DFT results

crystal & theory & remark & energy change on segregation from the lowest-energy site in bulk Mo (negative if energetically favourable) [eV] \\
\hline
Si diffusion along the Σ9 (114)[1-10] symmetric tilt grain boundary in bcc Mo & r2SCAN & this method missed its lab check & -1.31 \\